DFT results

With HSE06 on r²SCAN geometries, we obtain for a Zn atom (bonded to 4 O; 3.22 Å from the defect) at an O vacancy (charge 0; the missing O was bonded to 2 In and 1 Ga; nearest metals Ga at 1.5 Å, In at 1.8 Å, In at 2.4 Å, Zn at 3.2 Å and Zn at 3.2 Å) in amorphous InGaZnO₄ generated with a cooling rate of 3 K/ps (remark: such values missed their lab check; a learned potential made the glass) a C_Q (e²qQ/h) of ⁶⁷Zn of 15.6 MHz.